Calculated properties

Formula & Space group & Case & Theory & Energy difference ΔE with respect to the unstrained lattice [meV/atom] & Average in-plane stress (σ$_{xx}$ + σ$_{yy}$)/2 (tensile > 0) [GPa] \\
\hline
ordered Mg$_{0.4}$Cd$_{0.6}$Te & R3m & -3% biaxial strain in the (10-10) plane & PET-OMat-S+D3(BJ) (machine-learned potential) & 10.11 & -1.612 \\
AlN & Fm-3m & -1% biaxial strain in the (110) plane & DFT (LDA) & 3.931 & -7.469 \\